First-principles data

crystal, symmetry, functional, relative volume increase due to zero-point motion [% of volume], volume V at T = 300 K [Å³ per atom], mass density at 300 K [g/cm^3], static bulk modulus [GPa], bulk modulus B at 0 K [GPa], bulk modulus B at 300 K [GPa]
Ti5B6, "Cmmm, no. 65", DFT (r2SCAN), 0.80, 10.11, 4.54, 224, 218, 216